DFT results

Formula  Symmetry  Case  Method  Result
Al2SbAs  P-4m2  F on As's site, an ordered alloy  DD-RSH-CAM  r_min(F–Al), charge state q = +2 1.88 Å; F dopant offset from the lattice site at q = +2 1.11 Å; r_min(F–Al), charge state q = 0 1.87 Å; F dopant offset from the lattice site at q = 0 1.36 Å
GaAl₃P₄  P-43m  P-site F (FP), an ordered alloy  DD-RSH-CAM  r_min(F–Al), charge state q = +2 1.89 Å; F dopant offset from the lattice site at q = +2 0.83 Å; r_min(F–Al), charge state q = 0 1.85 Å; F dopant offset from the lattice site at q = 0 1.23 Å; r_min(F–Al), charge state q = -2 1.74 Å; F dopant offset from the lattice site at q = -2 1.36 Å